| Compound | Symmetry | Case | Method | Remark | Electron effective mass [m_0] |
|---|---|---|---|---|---|
| AlBN₂ | #25 | under an applied pressure of 8 GPa | revTPSS | - | 0.55 |
| Hg₃AsI₃ | #6 | - | GGA-PBEsol | doubtful: the gap is so narrow that the bands may be inverted | 0.05 |
| δ-oxovanadium(V) phosphate | - | under uniaxial strain of +1% in the [001] direction | GGA-PBEsol | - | 2.52 |
| HgMoO4 | P2/c | - | GGA-PBEsol | - | 0.89 |
| Bi2Sb2Se3Te3 | P2/m | - | HLE16 | - | 0.20 |
| 2H-BaNiO3 | P63/mmc | - | PBEsol+U | doubtful | 1.42 |
| KSc₂NbO₆ | #12 | - | GGA-PBEsol | - | 1.37 |
| TlC₄O₂F₂ | #2 | - | r²SCAN | - | 1.11 |
| C₁₆H₁₄IN₃S₂ | #1 | - | r²SCAN+D3(BJ) | - | 3.69 |
| potassium acid fluoride | #194 | at the lattice parameters of TlHF₂ | r²SCAN | - | 0.66 |
| LuBiSi₂O₇ | #5 | - | rVV10 | doubtful | 2.01 |
| NaSeO2F | P21/m | - | r²SCAN | - | 1.68 |
| TeF6 | Im-3m | at 6 GPa | r²SCAN+D3(BJ) | - | 0.69 |
| YGaO₃ | #221 | - | r²SCAN | - | 0.51 |
| Sr₂Ca₂MgCdP₄ | #8 | under uniaxial strain of -1% in the [100] direction | r²SCAN | - | 0.37 |
| Sn₂HfF₈ | #12 | - | rev-vdW-DF2 | doubtful | 1.03 |
| Ti₃Pt₃Ge₂Si | #44 | - | HLE17 | doubtful | 0.53 |
| AgNCO | #160 | at the lattice parameters of NaNCO | OFR2 | - | 0.62 |
| Ga₄Al₃P₂As₅ | #44 | - | OFR2 | - | 0.13 |
| K₅AuO₂Se | #123 | - | GGA-PBEsol | - | 0.94 |
| LaCuO₃ | #40 | - | optB88-vdW | - | 2.70 |
| In2Si2O7 | C2/m | -4.5% biaxial strain in the (010) plane, other dimensions held | r²SCAN | - | 0.40 |
| C10H2I2O2S2 | P21/c | at 6 GPa | HSE12 | - | 1.68 |
| rocksaline MgMoN₂ | - | under uniaxial strain of +0.5% in the [112̄0] direction | GLLB-SC | - | 0.57 |
| carbon dioxide | #136 | - | vdW-DF-cx | - | 0.78 |
| CdAlInS₂Te₂ | #5 | - | r²SCAN | - | 0.21 |
| 2H-CuAlO2 | P63/mmc | +2.4% uniaxial strain along [11-20] | LDA | - | 0.70 |
| Na₂Li₂MgZnTe₄ | #8 | under uniaxial strain of +2.4% in the [010] direction | r²SCAN | - | 0.20 |
| C₂₆H₂₆S₂ | #2 | - | r²SCAN+rVV10 | doubtful | 3.27 |
| Ga₄Al₂P₃As₃ | #6 | uniaxial ε_[100] = +3.6%, ε_⊥ = 0 | r²SCAN | - | 0.20 |
| HgTl₂PbBr₄ | #12 | (100)-plane biaxial strain: -0.5% | GGA-PBEsol | - | 0.29 |
| Ga₂AlB₂P₅ | #160 | under uniaxial strain of -2% in the [0001] direction | GGA-PBEsol | - | 0.43 |